Calculated properties

The (100) surface of NbCo2SbS2 [Pmn21] (7.2 Å film) was studied in PBEsol, where its surface energy σ equals 0.15 J m-2.

Within PET-MAD-S 1.6 (machine-learned potential), the (10-10) facet of Al5W [P6_322] (slab thickness = 12.8 Å) is found to have a surface energy σ of 2.21 J m-2.

The (010) surface of Y2Re2AlSb [Amm2] (8.4 Å film) was studied in PET-OMat-S (machine-learned potential), where its surface energy σ equals 1.61 J m-2.

The (110) facet of NiPtSi2 [P4mm] (slab thickness = 6.9 Å) was studied in PBE, where its surface energy σ equals 0.82 J m-2.

The (11-20) facet of ordered AlP0.25As0.5Sb0.25 [R3m] (slab thickness = 8.2 Å) was studied in AM05 (remark: doubtful: it includes the strain energy of another functional's geometry), where its surface energy σ equals 0.68 J m-2.

Within PBEsol, the (111) surface of CuAu3 [Pm-3m] (4.6 Å film) is found to have a surface energy σ of 1.04 J m-2.

The (110) surface of HfTiSi4 [F222] (6.3 Å film) was studied in PBE (remark: doubtful: it includes the strain energy of another functional's geometry), where its surface energy σ equals 2.11 J m-2.

Within PET-MAD-S 1.6 (machine-learned potential), the (100) facet of Ca2SrF6 [I4/mmm] (slab thickness = 7.8 Å) is found to have a surface energy σ of 0.69 J m-2.

The (100) facet of zinc metastannate [C2/m] (slab thickness = 19.0 Å) was studied in PBE+D3(BJ) (remark: doubtful: it includes the strain energy of another functional's geometry), where its surface energy σ equals 0.87 J m-2.

The (11-20) facet of Si2CGe [R3m] (slab thickness = 6.8 Å) was studied in PBEsol (remark: doubtful: it includes the strain energy of another functional's geometry), where its surface energy σ equals 0.75 J m-2.

The (11-20) facet of CuPt-ordered In0.5Al0.5P (slab thickness = 4.0 Å) was studied in PW91 (remark: doubtful: it includes the strain energy of another functional's geometry), where its surface energy σ equals 0.59 J m-2.

The (100) facet of ordered CoGe0.5Si0.5 [P2_1] (slab thickness = 13.5 Å) was studied in PBEsol, where its surface energy σ equals 1.76 J m-2.

The (100) surface of LaPd2Sb2 [P4/nmm] (4.7 Å film) was studied in PET-OMAD-S (machine-learned potential), where its surface energy σ equals 0.67 J m-2.

The (100) surface of InGaPAs [Pmn21] (8.3 Å film) was studied in PW91 (remark: doubtful: it includes the strain energy of another functional's geometry), where its surface energy σ equals 0.56 J m-2.

The (110) facet of ordered Mg0.75Zn0.25O [P4/mmm] (slab thickness = 4.2 Å) was studied in PBE (remark: doubtful: it includes the strain energy of another functional's geometry), where its surface energy σ equals 0.78 J m-2.

Within r2SCAN, the (001) facet of TiLaGe2 [Cmcm] (slab thickness = 10.4 Å) (remark: doubtful: it includes the strain energy of another functional's geometry) is found to have a surface energy σ of 1.38 J m-2.

The (110) facet of RuCo [P4/mmm] (slab thickness = 7.2 Å) was studied in MACE-MPA-0 (machine-learned potential), where its surface energy σ equals 2.45 J m-2.

Within SevenNet-l3i5 (machine-learned potential), the (11-20) facet of NiAs-type nickel bismuthide [P6_3/mmc] (slab thickness = 8.2 Å) is found to have a surface energy σ of 0.71 J m-2.

The (010) facet of InY4N5 [Immm] (slab thickness = 9.7 Å) was studied in optB88-vdW (remark: doubtful: it includes the strain energy of another functional's geometry), where its surface energy σ equals 1.16 J m-2.

Within MEAM (force field), the (110) surface of L10 FePd [P4/mmm] (3.8 Å film) is found to have a surface energy σ of 2.02 J m-2.

The (010) surface of monoclinic Li2ZrO3 [C2/c] (9.1 Å film) was studied in BLYP (remark: doubtful: it includes the strain energy of another functional's geometry), where its surface energy σ equals 2.16 J m-2.

The (010) facet of ordered W0.6Mo0.4Si2 [Fmmm] (slab thickness = 7.8 Å) was studied in r2SCAN+rVV10 (remark: doubtful: it includes the strain energy of another functional's geometry), where its surface energy σ equals 2.81 J m-2.

The (11-20) facet of SnNiSb2 [R3m] (slab thickness = 6.3 Å) was studied in PBE (remark: doubtful: it includes the strain energy of another functional's geometry), where its surface energy σ equals 0.27 J m-2.

The (11-20) facet of ordered W0.5Mo0.5Sb [P-6m2] (slab thickness = 5.4 Å) was studied in PBE, where its surface energy σ equals 0.65 J m-2.

Within PET-OMat-S (machine-learned potential), the (010) facet of NiFeB2 [Amm2] (slab thickness = 8.6 Å) is found to have a surface energy σ of 2.84 J m-2.

The (110) surface of NiSi [Pmmn] (8.9 Å film) was studied in MACE-MPA-0 (machine-learned potential) (remark: doubtful), where its surface energy σ equals 1.17 J m-2.

The (110) surface of HgTe [F-43m] (7.1 Å film) was studied in PBE, where its surface energy σ equals 0.13 J m-2.

The (10-11) surface of 3R-CaSi2 [R-3m] (19.4 Å film) was studied in PBE (remark: doubtful: it includes the strain energy of another functional's geometry), where its surface energy σ equals 0.93 J m-2.

Within MEAM (force field), the (001) facet of osbornite (titanium mononitride) (slab thickness = 14.9 Å) is found to have a surface energy σ of 1.77 J m-2.

Within PBE, the (010) facet of La4S5O [Cm] (slab thickness = 8.6 Å) is found to have a surface energy σ of 0.57 J m-2.

Within r2SCAN, the (11-20) surface of B2NP [R3m] (7.2 Å film) is found to have a surface energy σ of 0.57 J m-2.

The (110) facet of Ti2CN [P4/mmm] (slab thickness = 10.7 Å) was studied in PBE, where its surface energy σ equals 1.40 J m-2.